First-principles data

One Ne atom in LaAlO3 glass (at one cell's lowest site, centred 2.54 Å from the nearest atom of the undisturbed glass, closest contact Ne to O 2.65 Å, at rest) was studied in r2SCAN+rVV10 (remark: a learned potential made the glass), where its QTAIM charge of Ne equals -0.05 e, its maximum atomic displacement of the glass equals 0.13 Å and its strain energy E_strain of the host glass equals 0.04 eV.

An O atom (neighbours Ga at 1.94 Å (which has 3 O), Zn at 2.01 Å (4 O), Ga at 2.03 Å (4 O), Ga at 2.05 Å (5 O); 2.3 Å from the defect) at an O vacancy (charge 0; the missing O was bonded to 3 Ga; nearest metals Ga at 1.5 Å, Ga at 1.6 Å, Ga at 2.1 Å, Ga at 3.6 Å and Ga at 3.7 Å) in non-crystalline Ga-Zn oxide of metal composition Ga:Zn = 5:1 (1 eV broadening, energy scale calibrated to ZnO's measured peak) was studied in LAK with a full core hole on r2SCAN geometries (remark: such values missed their lab check; a learned potential made the glass), where its photon energy of the 5th of 5 absorption maxima at the oxygen K edge equals 545.5 eV.

the gas-phase dissociation GeMe3(NiPr2) → GeMe3 + NiPr2 was studied in PBE0-D3(BJ)//ωB97X-D3(BJ) (remark: not checked against measurements), where its ΔE_diss(0 K) equals 2.95 eV.

O out-diffusion at the Si/Ti-terminated TiSi(210) surface (axes b < c < a, 1.0 O atoms/nm², from its most stable site up to 2.15 Å deep to that on the surface) was studied in BEEF-vdW on rescaled rev-vdW-DF2 geometries (remark: not checked against measurements; a host atom moved far off its site), where its overall classical barrier height (ZPE excluded) equals 0.54 eV.